Formula; Symmetry; Case; Functional; Theoretical energy gap [eV]; experiment
InF3; Pm-3m; -; PBE; 3.6; InF3 (R-3c): band gap 8.2 eV
Cu3Ge; Pm-3m; -; LDA; 0.0; -
cubic distrontium silicide (Sr2Si); Fm-3m; at the lattice parameters of Ca2Si; r²SCAN+D3(BJ); 0.2; -
Ca2GeO4; P-3m1; -; HSE03; 5.1; -
cubic YZrPt4; F-43m; P = 5 GPa; PBEsol; 0.0; -
hexagonal InGaS2; P-6m2; +3% uniaxial strain parallel to [0001]; PBE+D3; 1.2; -
tetragonal KIn2CSb; P4mm; (001)-plane biaxial strain: +3%, cell clamped out of plane; r²SCAN+D3(BJ); 0.0; -
trigonal AuBiAsF; P3m1; -; revPBE+D3(BJ); 0.0; -
Bi2Sb4Se6Te3; -; freestanding sheet; PBE; 0.7; -
rhombohedral K3Au3Sb2; R-3m; uniaxial strain ∥ [0001]: +1.5%, transverse dimensions constant; HSE06@PBE; 1.6; -
monoclinic Y6ScInN8; C2/m; +1.2% uniaxial strain parallel to [001]; LDA; 0.4; -
monoclinic Na6ZnSn2; C2/m; biaxial ε_∥ = -2.4%, (010) plane; PBEsol; 0.0; -